Computed values

[GGA-PBE] orthorhombic NiGe (Pnma, #62): energy of formation = -0.31 eV/atom
[DFT-LDA] hexagonal NbSSe (P63mc, #186) (remark: doubtful: it includes the strain energy of another functional's geometry): energy of formation = -1.07 eV/atom
[DFT-LDA] orthorhombic Ti2SnGeO8(010) surface (Immm, #71), film thickness 9.8 Å: ionization energy = 7.77 eV
[HSE06@PBE] KBiS2, (11-20)-oriented film, approximately 10 Å thick, with Ag on the outermost K sites: ionization energy = 5.72 eV
[r²SCAN] MgZnO2 (C2/m), (010) surface, 6.0 Å film: electron affinity = 3.51 eV
[GGA-PBE] tetragonal ZnCr2O4 (I41/amd, #141), neutral Zn monovacancy, pure-element reservoirs, 28-atom supercell: defect formation energy = 2.63 eV
[SCAN] cubic MgLu2Ga(110) surface (Fm-3m, #225), film thickness 10.0 Å: density of states within about 0.2 eV of the Fermi level = 0.563 states/eV per atom
[GGA-PBEsol] ScInO3 (R3c): lowest optical phonon at the zone centre (negative if imaginary) = 139.4 cm⁻¹, mean electronic relative permittivity = 4.781, long-wavelength refractive index (mean over directions) = 2.187, birefringence (extraordinary less ordinary index) = -0.069